Calculated properties

formula, symmetry, system, functional, remark, result
HfZrO4, P-1, "interstitial Pd, an ordered alloy", HSE06 hybrid DFT, a lower state may be missing; less sure for a partly filled d or f shell; a charge may not be stable; the host's gap may be too narrow; this method missed its lab check, (3+/2+) charge transition level above the VBM 0.26 eV; (3+/2+) charge transition level below the CBM 5.18 eV; (2+/+) charge transition level above the VBM 3.02 eV; (2+/+) charge transition level below the CBM 2.43 eV; (+/0) charge transition level above the VBM 3.13 eV; (+/0) charge transition level below the CBM 2.32 eV
cubic strontium titanium trioxide, "Pm-3m, no. 221", rhodium-for-strontium substitution, HSE06 hybrid DFT, less sure for a partly filled d or f shell; the host's gap is unsure, (2+/+) charge transition level above the VBM 0.81 eV; (2+/+) charge transition level below the CBM 2.52 eV; (+/-) charge transition level above the VBM 2.35 eV; (+/-) charge transition level below the CBM 0.98 eV
3R-moly disulfide, -, "iodine-for-sulfur substitution, Wyckoff 3a site, 3-fold coordinated by Mo, mean neighbour distance 2.40 Å", HSE06 hybrid DFT, a charge may not be stable; this method missed its lab check, (0/-) charge transition level above the VBM 1.23 eV; (0/-) charge transition level below the CBM 0.07 eV
4H-carborundum, -, "complex formed by a titanium-for-silicon substitution and a germanium-for-silicon substitution, first defect on the hexagonal (h) and second on the cubic (k) Si site, net magnetic moment 0 μB when the charge is 0 and 1 μB when it is -1", HSE06 hybrid DFT, the pair isn't bound at some charges, (0/-) charge transition level above the VBM 3.00 eV; (0/-) charge transition level below the CBM 0.14 eV
gallium monoarsenide (GaAs), -, "tantalum-for-gallium substitution, total magnetic moment 0 μB for q = +2 and 1 μB for q = +1", HISS, this method missed its lab check, (2+/+) charge transition level above the VBM 0.13 eV; (2+/+) charge transition level below the CBM 1.58 eV
aluminium nitride (AlN), -, "complex formed by a titanium-for-aluminum substitution and a beryllium-for-aluminum substitution, minimum-energy configuration at every charge state", DD-r²SCAN, its two charges lie on unlike sites or axes; not checked against measurements, (+/0) charge transition level above the VBM 0.93 eV; pressure coefficient of ε(+1/0) − E_V -18 meV/GPa; pressure coefficient of the depth of the (+1/0) charge transition level below the conduction band edge 62 meV/GPa
BiSbTe3, "P2/m, no. 10", "niobium-for-antimony substitution, ordered alloy", G0W0 from r²SCAN + r²SCAN+rVV10 relaxation energies, "an unsure finite-size correction; spin-orbit coupling matters here, and is left out; less sure for a partly filled d or f shell; a charge may not be stable; not converged with the cell's size; not checked against measurements", (2+/+) charge transition level above the VBM 0.32 eV
alpha-aluminum(III) oxide, -, "fluorine-for-oxygen substitution, total magnetic moment 0 μB for q = +1 and 1 μB for q = 0", HISS, one charge is never the lowest (negative U); this method missed its lab check, (+/0) charge transition level above the VBM 8.90 eV; (+/0) charge transition level below the CBM 0.54 eV